* Hg<sub>3</sub>ICl (I4mm): rev-vdW-DF2 ΔH<sub>f</sub> -0.26 eV/atom
* TaTe<sub>2</sub>Br<sub>6</sub> (P-1): r²SCAN ΔH<sub>f</sub> -0.76 eV/atom
* Tl<sub>3</sub>(CO<sub>3</sub>)F (P6<sub>3</sub>/m): r²SCAN ΔH<sub>f</sub> -1.39 eV/atom
* Zr<sub>2</sub>TiTe<sub>3</sub> (P6<sub>3</sub>/mmc): r²SCAN ΔH<sub>f</sub> -0.94 eV/atom
* Mg<sub>2</sub>Cd<sub>2</sub>SeS<sub>3</sub> (P-4m2): r²SCAN ΔH<sub>f</sub> -1.21 eV/atom
* Sn(OH)Br (C2/m): r2SCAN+rVV10 ΔH<sub>f</sub> -1.08 eV/atom
* RbMnTe<sub>2</sub> (I-4m2): PBE ΔH<sub>f</sub> -0.45 eV/atom
* MgS<sub>2</sub> (Pnnm): r²SCAN ΔH<sub>f</sub> -1.07 eV/atom
* TiNi4Cd (F-43m): r²SCAN ΔH<sub>f</sub> -0.23 eV/atom
* Sc<sub>7</sub>Ni<sub>2</sub>Te<sub>2</sub> (Imm2), ISPIN = 1: r²SCAN ΔH<sub>f</sub> -0.69 eV/atom
* AgCuGeTe<sub>3</sub> (Cc): r2SCAN+rVV10 ΔH<sub>f</sub> -0.07 eV/atom
* La2GaAlO6 (R-3): PBE ΔH<sub>f</sub> -2.95 eV/atom